Calculated properties

Compound & Space group & System & Method & Remark & Result \\
\hline
CaZnRuSi$_{2}$ & I$\bar{4}$m2 & - & HSE06 & - & electronic density of states near the Fermi level (within about 0.2 eV) 0.407 states/eV per atom \\
ZrRhAuZn & I$\bar{4}$m2 & - & HSE06 & doubtful: the average over energy may be far from the value at the Fermi level itself, and can even change the other way & electronic density of states near the Fermi level (within about 0.2 eV) 0.198 states/eV per atom \\
Ta4NbTiC3 & P3m1 & - & r2SCAN & doubtful: the k-mesh, or the interpolation on it, may be too coarse & electronic density of states near the Fermi level (within about 0.2 eV) 0.413 states/eV per atom \\
TaZnAl$_{2}$ & I$\bar{4}$m2 & using the WZnAl$_{2}$ cell parameters & r2SCAN & - & electronic density of states near the Fermi level (within about 0.2 eV) 0.320 states/eV per atom; average band velocity magnitude at E$_{F}$ 5.848 10⁵ m/s; polarization-averaged intraband plasma energy 4.597 eV; bare in-plane plasma frequency ω$_{p}$,ab 4.568 eV; free-carrier plasma energy in the c direction 4.655 eV; ρ × λ (directional average) 14.85 10⁻¹⁶ Ω m² \\
In3GaN2As2 & Amm2 & - & HSE06 & - & electronic density of states near the Fermi level (within about 0.2 eV) 0.095 states/eV per atom; isotropic shear modulus μ (Hill approximation) 38.73 GPa; E$_{VRH}$ 101.8 GPa; polycrystalline Poisson's ratio ν (Hill average) 0.314; estimated Vickers hardness (empirical correlation) 5.849 GPa; longitudinal acoustic velocity (polycrystalline average) 4.817 km s⁻¹ \\
ordered Ta$_{0.25}$Nb$_{0.75}$Mo & Pmmm & under uniaxial strain of -0.8% in the [010] direction & PBEsol & - & electronic density of states near the Fermi level (within about 0.2 eV) 0.592 states/eV per atom; E$_{strained}$ − E$_{unstrained}$ 0.892 meV per atom; uniaxial stress (+ tensile, − compressive) -2.071 GPa \\
HfGaZn & Imma & - & PBEsol & - & electronic density of states near the Fermi level (within about 0.2 eV) 0.555 states/eV per atom; isotropic shear modulus μ (Hill approximation) 85.03 GPa; E$_{VRH}$ 209.2 GPa; polarization-averaged intraband plasma energy 3.717 eV; ρ × λ (directional average) 14.67 10⁻¹⁶ Ω m²; polycrystalline Poisson's ratio ν (Hill average) 0.230 \\
FeGeO3 & Pmma & on the lattice of CuGeO3 & r2SCAN & - & electronic density of states near the Fermi level (within about 0.2 eV) 0.114 states/eV per atom; spin polarization near the Fermi level -89.37 %; largest single-site spin moment (m$_{max}$) 3.508 Bohr magnetons \\
Co$_{2}$NiGe$_{2}$ & R3m & ε = +1.6% along [11$\bar{2}$0], all other strain components zero & HSE06 & - & electronic density of states near the Fermi level (within about 0.2 eV) 0.347 states/eV per atom; E$_{strained}$ − E$_{unstrained}$ 3.141 meV per atom; uniaxial stress (+ tensile, − compressive) 5.254 GPa \\
Mo$_{4}$ZnGeC$_{2}$ & P$\bar{6}$m2 & - & TM & - & electronic density of states near the Fermi level (within about 0.2 eV) 0.488 states/eV per atom \\
V$_{3}$O$_{4}$ & I4/mmm & using the Ti$_{3}$O$_{4}$ cell parameters & rVV10 & doubtful & electronic density of states near the Fermi level (within about 0.2 eV) 0.936 states/eV per atom; spin polarization near the Fermi level 24.08 %; largest single-site spin moment (m$_{max}$) 1.579 Bohr magnetons \\
NiRh2Ga3 & P4/mmm & on the lattice of IrRh2Ga3 & rSCAN & - & electronic density of states near the Fermi level (within about 0.2 eV) 0.525 states/eV per atom \\
VRh & Pm$\bar{3}$m & - & WC & - & electronic density of states near the Fermi level (within about 0.2 eV) 1.557 states/eV per atom; average band velocity magnitude at E$_{F}$ 2.867 10⁵ m/s; spin polarization near the Fermi level 53.70 %; largest single-site spin moment (m$_{max}$) 1.188 Bohr magnetons \\
MnIrCoPb & F$\bar{4}$3m & under an applied pressure of 12 GPa & PBEsol+SOC & - & electronic density of states near the Fermi level (within about 0.2 eV) 0.315 states/eV per atom; largest single-site spin moment (m$_{max}$) 3.413 Bohr magnetons; largest single-atom μ$_{orb}$ (magnitude) 0.056 Bohr magnetons \\
VPd2Au & P4/mmm & +1.5% uniaxial strain along [100] & TM & - & electronic density of states near the Fermi level (within about 0.2 eV) 0.871 states/eV per atom; average band velocity magnitude at E$_{F}$ 4.076 10⁵ m/s; E$_{strained}$ − E$_{unstrained}$ 2.734 meV per atom; uniaxial stress (+ tensile, − compressive) 3.419 GPa \\
MgTiIrPt & I$\bar{4}$m2 & - & AM05 & - & electronic density of states near the Fermi level (within about 0.2 eV) 0.300 states/eV per atom; average band velocity magnitude at E$_{F}$ 6.189 10⁵ m/s \\